Computed values

Q: What does DFT (r2SCAN) give for AlCo3Pt2 (P2/m) (remark: doubtful: the cell isn't fully relaxed)?
A: The wavenumber of the lowest-lying optical phonon at the Brillouin zone centre (negative if imaginary) is 58.46 cm-1.

Task: estimate the DFT (PBEsol) result for TaNb₂Mo₂Rh (I4mm) (under an applied pressure of 8 GPa).
Answer: mean atomic volume 15.6 Å³ per atom